Computed values

According to DFT (r2SCAN), MgHfIrZn in F-43m, No. 216 has a wavelength of the dip in reflectivity of 570 nm and a reflectivity at the bottom of the spectral dip of 32 %.
At the DFT (r2SCAN) level, Mo2Co in I4/mcm shows a net magnetization of 0.0 μB/atom.
At the DFT (r2SCAN) level, Na3Sn2ClF6 in R-3c, No. 167 shows an electron eff. mass (ab plane) of 0.45 m_e.
At the hybrid DFT (HSE06) level, Ag2SbTeSe4 in C2/c, No. 15 shows a calculated band-gap energy (incl. SOC) of 0.00 eV.